Computed values

[r2SCAN meta-GGA] S-substituted reconstructed clean monoclinic HfO₂(001), with 8.5 S per nm² on O sites, recoil ejection of Hf from the surface, kick along the outward normal to Hf, 2 Hf-O and 4 Hf-S bonds to the surface, 1.38 Å below the highest atom, 1.06 nm² cell at 0 K: mean d_Hf-O to the surface prior to the kick = 2.17 Å, mean d_Hf-S to the surface prior to the kick = 2.50 Å, QTAIM charge of the kicked Hf atom prior to the kick = 2.27 e, mean Bader charge on the bonded O neighbors before the kick = -1.33 e, mean Bader charge on the bonded S neighbors before the kick = -1.08 e
[HSE06 hybrid DFT] beta-Ga2O3 (C2/m), Ca on Ga's site, on the Ga site with 6 O neighbours at a mean 2.00 Å, net spin 2 μB at charge +1 and 1 μB at charge 0, in a metastable form at charge 0 (remark: the host also self-traps holes; such energies were too low in their lab check): optical ionization energy (vertical) for hole detrapping from charge +1 = 1.69 eV
[r2SCAN meta-GGA] ZrSi₂ (Cmcm), Fe diffusing by the vacancy mechanism, substitutional on the Zr site, bound to V_Zr, lattice parameters c < a < b (remark: this method missed its lab check; may not be converged with the cell's size): extrinsic diffusion activation energy (fixed vacancy concentration) = 3.01 eV
[r2SCAN meta-GGA] m-ZrO₂, Ga-Nb pair (Ga_Zr–Nb_Zr), lowest-energy configuration for each charge state (remark: the pair may not be bound; its two charges lie on unlike sites or axes; not checked against measurements): (−1/−2) thermodynamic transition level above the valence band edge = 3.90 eV, shift per unit pressure of the (-1/-2) defect level measured from the valence band edge, ET − EV = 21 meV/GPa, pressure coefficient of EC − ε(-1/-2) = -21 meV/GPa
[LAK ΔSCF on r2SCAN geometries] orthorhombic-phase Hf₀.₅Zr₀.₅O₂ with TiN(111) top and bottom electrodes and 5.6 O atoms added per nm², Ti atom (bonded to 3 N at 2.01 to 2.09 Å, 2 O at 2.11 to 2.36 Å and 1 F at 2.56 Å; bonded to the added F; in the electrode's outer plane that the polarization points towards) at interstitial F (2.4 Å into the orthorhombic Hf0.5Zr0.5O2 from the electrode's outer plane that the polarization points towards) in a stack (remark: atoms' shifts narrowly missed their lab check; one small model of the interface; the oxide has a head-to-head domain wall): Ti 2p3/2 XPS peak position in binding energy (EF = 0, calibrated to one measured peak) = 454.73 eV, Ti 2p core-level shift relative to the mean binding energy inside the defect-free electrode = -0.30 eV
[RPBE//rev-vdW-DF2] reaction RuCp2* + H* → Ru(Cp)* + CpH* on Ru(10-15) precovered with 11.8 H per nm², slab cell with a surface area of 1.69 nm² (remark: an adsorbate's ring lies on the surface, and has nearly left its metal; the barrier may be far too high, as the path may not begin at the reactant's lowest pose; the barrier may be too low, as DFT didn't follow the whole path; DFT didn't follow the whole path): barrier height from the separately adsorbed reactants = 1.78 eV
[LAK ΔSCF on r2SCAN geometries] amorphous In-Ga-Zn-O (In:Ga:Zn = 3:1:1), Zn atom (neighbours O at 1.89, 1.95, 2.02 and 2.06 Å; nearest metal In at 3.03 Å; 2.35 Å from the defect) at interstitial H (charge +1; as a hydroxyl; nearest metals Zn at 2.4 Å, Zn at 2.4 Å, In at 2.7 Å, In at 2.9 Å and Ga at 3.0 Å) (remark: not checked against measurements; a learned potential made the glass; without the cell's charged background, about 0.2 eV higher per unit of positive charge): core-electron binding energy shift ΔCEBE of Zn 2p from the Zn mean in the defect-free film = 0.27 eV
[TASK on r2SCAN geometries] Ge (Fd-3m) substitutionally doped with 1.4×10²¹ cm⁻³ Mg (3.12 at.%), periodic dopants in charge state q = 0, undoped lattice parameters from r2SCAN, w/o SOC, CB edge taken as Ec(L) (remark: the same calculation in HSE06 missed its lab check): Burstein–Moss shift ΔEBM (undoped host, rigid bands, same hole concentration) = 1.384 eV, hole optical mass from rigid-band filling of the pure host to the same carrier concentration = 0.341 m_e, rigid-band unscreened plasma energy of the pristine host at equal hole density = 3.32 eV